DD-r²SCAN run on monoclinic HfO2 (P2_1/c, no. 14), V_O–C_O, lowest formation energy configuration for each q (remark: not checked against measurements) finished: relaxation volume for q = -2, EF at the VBM = 8.5 Å3, charge-state -2 relaxation volume, Fermi level pinned to the conduction band edge = 6.0 Å3, dE_f/dε_∥ ((001) biaxial strain, tension positive, charge state -2, EF = E_VBM) = -117 meV/%, strain sensitivity of the charged-state formation energy at the VBM, q = -2, uniaxial tensile stress along [100], signed per unit tensile strain = -148 meV/%
DD-r²SCAN run on 3C-SiC (F-43m), B on C's site next to P on Si's site, in its lowest form at each charge (remark: not checked against measurements) finished: relaxation volume ΔV_rel of the 0 charge state = 2.5 Å3, dE_f/dε for biaxial strain in the (001) plane, tension positive, q = 0 = -49 meV/%, lowest slope of formation energy vs. tensile strain among defect orientations, uniaxial stress along [110], charge 0 = -27 meV/%, strain derivative of the defect formation energy for uniaxial stress along [110] (tensile strain positive), charge state 0, maximum over defect orientations = -25 meV/%
r²SCAN run on Si-I, Cl_i–As_Si, lowest formation energy configuration for each q (remark: the pair may not be bound) finished: relaxation volume for q = +2, EF at the VBM = 23.8 Å3, charge-state +2 relaxation volume, Fermi level pinned to the conduction band edge = 18.1 Å3, lower bound over defect orientations of the formation energy change per unit tensile biaxial strain in the (001) plane, charge +2, Fermi level at VBM = -183 meV/%, upper bound over defect orientations of the formation energy change per unit tensile biaxial strain in the (001) plane, charge +2, Fermi level at VBM = -181 meV/%, rate of change of the formation energy with uniaxial-stress tensile strain along [110], q = +2, Fermi energy at the valence band edge, lowest value over orientations = -164 meV/%, formation energy change per unit tensile strain under [110] uniaxial stress, highest value over orientations, q = +2, EF at the valence band maximum = -5 meV/%